Formula & Case & Functional & Remark & Result \\
\hline
Pt(111) with 8.4×10¹⁴ F/cm² on its terrace & etch step *PtF3 + *F → PtF4(g) (the Pt is an adatom, and takes F from the terrace), 1.07 nm² cell & rev-vdW-DF2//r2SCAN+rVV10 & not checked against measurements; its electronic state is in doubt; the open-shell product is less sure & ΔE$_{rxn}$ (to separated products) 1.77 eV \\
CH$_3$C(CH$_2$)(CH$_3$)N* dissociation to CH$_3$C(CH$_2$)CH$_3$* + N* at the (110) surface of molybdenum & - & r2SCAN+rVV10//rev-vdW-DF2 & not checked against measurements & surface reaction energy ΔE, each adsorbate in its own cell -0.44 eV \\